Simulation summary

Formula & Space group & Case & Method & Remark & Mean electron mass [m_e] \\
\hline
CdMnS2 & Cm & +2.4% uniaxial strain along [100], other dimensions held & LDA & - & 0.22 \\
LuYAl₂O₆ & Imm2 & - & PBEsol & - & 0.78 \\
ilmenite potassium metaantimonate & - & [0001]–[11-20] shear strain: +4.5% & PBE & - & 0.45 \\
ZrBr₄ (zirconium(IV) bromide) & P2/c & at the lattice parameters of ZrCl₄ & r2SCAN+D3(BJ) & doubtful: the result may have an error that comes from the set-up or the analysis & 1.32 \\
Pb₂ScTaO₆ (lead scandium tantalum oxide) & P4/mmm & at a pressure of 8 GPa & PBE & doubtful & 0.45 \\
Ga₃AlP₃Sb & Pmm2 & - & r2SCAN+D3(BJ) & doubtful & 0.33 \\
ferroelectric orthorhombic hafnium(IV) oxide & - & - & LDA & - & 1.82 \\
rocksalt sodium bromide & - & - & LDA & - & 0.30 \\
YLuSi₂O₇ & C2 & - & LAK & - & 0.51 \\
Bi₂Sb₂S₃Se₃ & R3m & ε_[1-100] = +1%, uniaxial & revPBE+D3 & doubtful: the gap is so narrow that the bands may be inverted & 0.20 \\
TaMo₂ReS₈ & Pmm2 & biaxial ε∥ = -1%, (010) plane & LDA & doubtful & 0.58 \\
In₂SeS & P2₁/m & - & LDA & doubtful: the gap is so narrow that the bands may be inverted & 0.18 \\